compound & space group & method & remark & heat of formation [eV atom⁻¹] \\
\hline
Sc2SbTe & P-6m2 & AM05+SOC & doubtful: it includes the strain energy of another functional's geometry & -1.08 \\